{"formula": "α-quartz SiO2(0001) slab at a geminal hydroxyl coverage of 9.7 OH/nm²", "case": "etch step (*O)2SiF2 + NH3(g) → (*O)SiF2(NH2) + *OH (NH3 breaking the Si-O back bond), 1.44 nm² cell", "xc": "HSE06-D3(BJ)//r2SCAN+rVV10 with a CCSD(T) cluster correction", "remark": "r2SCAN+rVV10 missed its lab check on barriers; a higher saddle may lie on the way", "forward barrier from the adsorbed state [eV]": 1.86, "E(TS) − E(separated reactants) [eV]": 1.08, "reverse activation barrier [eV]": 0.41}
{"formula": "non-crystalline Al2O3 with 7.2 surface OH groups per square nanometer", "case": "reaction O-H* + EtI → O-C2H5* + HI (EtI = iodoethane), 1.11 nm² cell", "xc": "ωB97M-V//r2SCAN+rVV10", "remark": "r2SCAN+rVV10 missed its lab check on barriers; one patch of a glass that a learned potential made; other bonds change too; the slab has a lower form", "activation energy Ea referenced to the adsorbed state [eV]": 0.98, "apparent barrier (transition state vs. separated reactants) [eV]": 0.27, "largest step barrier relative to a minimum on the path [eV]": 1.23}
{"formula": "amorphous HfO2 slab (OH density 6.7 nm⁻²) after MoOCl4 → MoOCl3(ads) + Cl(ads)", "case": "reaction MoOCl3* + H2 → MoHOCl2* + HCl, 1.19 nm² cell", "xc": "ωB97M-V//r2SCAN+rVV10", "remark": "not checked against measurements; a lower path may exist; one patch of a glass that a learned potential made; the precursor's own reaction is doubtful; the reference surface relaxed to a lower form", "activation energy Ea referenced to the adsorbed state [eV]": 1.40, "apparent barrier (transition state vs. separated reactants) [eV]": 1.37}
{"formula": "hydroxylated (111) surface of MgO with 13.1 bridging OH nm⁻²", "case": "reaction OH* + CF3COOH → O2CCF3* + H2O (surface group's replacement), 0.91 nm² cell", "xc": "HSE06-D3(BJ)//r2SCAN+rVV10", "remark": "not checked against measurements; a barrierless path may exist; a higher saddle may lie on the way; a lower path may exist; the saddle covers only a later part of the step; the saddle may be that of another motion", "forward barrier from the beginning of the reaction path [eV]": 0.94, "apparent activation energy (TS relative to the separated reactants) [eV]": -0.35, "reverse activation energy from an intermediate [eV]": 1.00}
{"formula": "W(110) at a terrace loading of 3.5 Br/nm²", "case": "etch step *WBr + *Br → WBr2(g) (the W is an adatom, and takes Br from the terrace), 1.13 nm² cell", "xc": "RPBE//r2SCAN+rVV10", "remark": "not checked against measurements; a higher saddle may lie on the way; its electronic state is in doubt", "energy barrier [eV]": 0.62}
{"formula": "amorphous Si3N4 with 4.3 NH2 and 4.3 NH per nm²", "case": "reaction [C4H10N]H* + RuO4 → [C4H10N]ORuO2(OH)* at a full inhibitor layer of butylamine (bound by BuNH2 → C4H11N*; 1.7 per nm²), less one molecule per cell,, 1.16 nm² cell", "xc": "r2SCAN+rVV10", "remark": "not checked against measurements; a higher saddle may lie on the way; a lower path may exist; an unconfirmed saddle; its edge-sharing tetrahedra may be unusually reactive; one patch of a glass that a learned potential made; the adsorbed precursor is ionized, so this holds only at about one per cell; the slab has a lower form", "activation energy Ea referenced to the adsorbed state [eV]": 1.00}
{"formula": "clean GaN(000-1)-(2×2) with Ga adatoms", "case": "reaction GaCl3(g) → GaCl2* + Cl* (dissociative adsorption; GaCl2 goes to the N rest atom and Cl to the Ga adatom) at an adatom and the nearest rest atom (bare Ga and bare N), 1.05 nm² cell", "xc": "r2SCAN+rVV10", "remark": "this method missed its lab check on barriers", "Ea (relative to the adsorbed state) [eV]": 0.46, "apparent activation energy (TS relative to the separated reactants) [eV]": -3.96, "barrier for the reverse reaction [eV]": 0.59}
{"formula": "4H-SiC(0001):H (1 H per top Si)", "case": "etch step (*C)SiH3 + H(g) → *C• + SiH4(g) (H• breaking the last Si-C back bond, from the Si side; once the site has reacted with 2 H2), 0.98 nm² cell", "xc": "r2SCAN+rVV10", "remark": "this method missed its lab check on barriers; a lower path may exist; on the hexagonally stacked one of this polytype's two terraces; other bonds change too; semilocal DFT tends to lower or remove radicals' barriers", "forward barrier from the adsorbed state [eV]": 0.09, "E(TS) − E(separated reactants) [eV]": 0.01, "effective activation energy Ea,eff (largest rise from any state to any subsequent state, desorption included) [eV]": 0.26}
{"formula": "bare anatase TiO2(101)", "case": "reaction Hf(NMe2)4 → Hf(NMe2)3* + NMe2* (dissociative adsorption), 1.16 nm² cell", "xc": "rev-vdW-DF2//r2SCAN+rVV10", "remark": "r2SCAN+rVV10 missed its lab check on barriers; a higher saddle may lie on the way; a lower path may exist; crowded by its periodic images", "Ea (relative to the adsorbed state) [eV]": 0.64, "apparent activation energy (TS relative to the separated reactants) [eV]": -2.30, "barrier for the reverse reaction [eV]": 0.08, "Ea,overall (largest energy increase from any state to a later one) [eV]": 0.64}
{"formula": "silicon (100) surface, 2×1 dimer reconstruction, with one hydrogen atom on each dimer atom", "case": "reaction Si-H* + HfCpCl3 → Si-HfCl3* + CpH (HfCpCl3 = trichloro(cyclopentadienyl)hafnium), 1.18 nm² cell", "xc": "HSE06-D3(BJ)//r2SCAN+rVV10", "remark": "r2SCAN+rVV10 missed its lab check on barriers; the saddle may be that of another motion", "activation energy Ea referenced to the adsorbed state [eV]": 1.97, "apparent barrier (transition state vs. separated reactants) [eV]": 1.30}
{"formula": "borophosphosilicate glass with three B and two P to 14 Si (modelled as Si28B6P4O75)", "case": "reaction P-O + H2O → P-OH + H-O of one molecule with one P-O bond, at one 1.57 Å bond picked as typical, with the attacked P bonded to 4 O, and the leaving O to 1 P and 1 Si at an angle of 127° to the bond", "xc": "r2SCAN+rVV10", "remark": "barely checked against measurements; the glass is a bond-switching model; other bonds change too; probably about 0.2 eV too low, to judge by coupled cluster on molecules; the highest of 3 saddles; the H passes by way of another atom; includes the molecule's move from another atom, where it may react more easily; a higher saddle may lie on the way", "ΔE‡ relative to the molecule's lowest minimum beside the bond [eV]": 1.64}
{"formula": "OH-terminated wz-CoO(0001), 5.7 bridge-bonded OH per nm², a model for cobalt's native oxide", "case": "reaction OH* + aniline → NHPh* + H2O, 1.40 nm² cell", "xc": "r2SCAN+rVV10", "remark": "this method missed its lab check on barriers; includes a rearrangement of the surface", "activation energy Ea referenced to the adsorbed state [eV]": 0.69}
{"formula": "H-terminated Si(001)-(2×1) apart from the reaction site, with one As atom in the nearest equivalent top-layer site not bonded to the reaction site", "case": "reaction Cl* + H* → HCl(g) (recombinative desorption) at the two atoms of one dimer (Si-Cl and Si-H), no H on As, 2.36 nm² cell", "xc": "HSE06-D3(BJ)//r2SCAN+rVV10", "remark": "r2SCAN+rVV10 missed its lab check on barriers; the saddle may be that of another motion", "activation energy Ea [eV]": 2.71, "reverse barrier height with respect to the products in their adsorbed state [eV]": 0.05, "Ea,overall incl. desorption (largest energy increase from any state to a later one) [eV]": 3.00}
{"formula": "Ru(0001) (clean surface)", "case": "reaction Zr(NMe2)4 → C8H23N4Zr* + H* (by C-H scission; Zr(NMe2)4 = tetrakis(dimethylamido)zirconium), 1.01 nm² cell", "xc": "optB88-vdW//r2SCAN+rVV10", "remark": "r2SCAN+rVV10 missed its lab check on barriers; crowded by its periodic images", "activation energy Ea referenced to the adsorbed state [eV]": 0.48, "apparent barrier (transition state vs. separated reactants) [eV]": -2.85}
{"formula": "(100)-oriented Si0.5Ge0.5 with a 2×1 surface whose dimer atoms each carry one H", "case": "etch step (*Si)SiH3 + *Ge-H → *Si + *Ge + SiH4(g) (SiH4 leaving, with a neighbour's H; once the site has reacted with 2 H2), at the Si that starts bonded to H at 1.48, H at 1.48, H at 1.49 and Si at 2.35 Å, whose 2.35 Å bond breaks, 1.22 nm² cell", "xc": "rev-vdW-DF2//r2SCAN+rVV10", "remark": "r2SCAN+rVV10 missed its lab check on barriers; one random arrangement of the alloy", "reaction barrier [eV]": 1.43}
{"formula": "fluorinated β-Ga2O3(010), θ(F) = 11.6 nm⁻²", "case": "ligand transfer F* + SiCl4 → Cl* + SiFCl3, which hands Cl to a top Ga atom (originally bonded to 3 F and 2 O; already with 2 Cl in place of as many F), 1.37 nm² cell", "xc": "r2SCAN+rVV10", "remark": "this method missed its lab check on barriers; the surface is metastable, as it has a lower form", "activation energy Ea, referenced to the adsorbed state [eV]": 2.24, "energy of the transition state relative to the isolated reactants [eV]": 1.55, "Ea,overall (largest rise from any state to a later one, incl. desorption) [eV]": 2.24}